{"compound": "TbNi4Zn", "space_group": "F-43m", "method": "DFT-r2SCAN", "mass density [g cm⁻³]": 9.52, "signed distance to the hull of all other phases (positive above) [meV/atom]": 15, "DOS(EF) [per eV per atom]": 0.51}
{"compound": "K3YV2O8", "space_group": "P-3m1", "method": "DFT-r2SCAN", "mass density [g cm⁻³]": 3.17, "signed distance to the hull of all other phases (positive above) [meV/atom]": 6, "cohesive energy of the solid [eV atom⁻¹]": 5.57}
{"compound": "PbCsTeF₇", "space_group": "Pmn2₁, no. 31", "method": "DFT-r2SCAN", "mass density [g cm⁻³]": 5.15, "signed distance to the hull of all other phases (positive above) [meV/atom]": 75, "cohesive energy of the solid [eV atom⁻¹]": 3.70}
{"compound": "AlRu₂La₂", "space_group": "Cmce, no. 64", "method": "DFT-r2SCAN", "mass density [g cm⁻³]": 7.60, "signed distance to the hull of all other phases (positive above) [meV/atom]": 30, "cohesive energy of the solid [eV atom⁻¹]": 5.26, "DOS(EF) [per eV per atom]": 0.58}
{"compound": "CdBaO₂", "space_group": "Pnma, no. 62", "method": "DFT-r2SCAN", "mass density [g cm⁻³]": 6.91, "signed distance to the hull of all other phases (positive above) [meV/atom]": -22, "cohesive energy of the solid [eV atom⁻¹]": 4.25}
{"compound": "PbInO2Cl", "space_group": "I4mm", "method": "rev-vdW-DF2", "mass density [g cm⁻³]": 6.98, "signed distance to the hull of all other phases (positive above) [meV/atom]": 218}
{"compound": "BeZnNa₄O₄", "space_group": "I222, no. 23", "method": "DFT-r2SCAN", "mass density [g cm⁻³]": 3.28, "cohesive energy of the solid [eV atom⁻¹]": 3.86}
{"compound": "Al₂Be₃Cu", "space_group": "R3̄m, no. 166", "method": "DFT-r2SCAN", "mass density [g cm⁻³]": 3.70, "signed distance to the hull of all other phases (positive above) [meV/atom]": 39, "cohesive energy of the solid [eV atom⁻¹]": 3.81, "DOS(EF) [per eV per atom]": 0.22}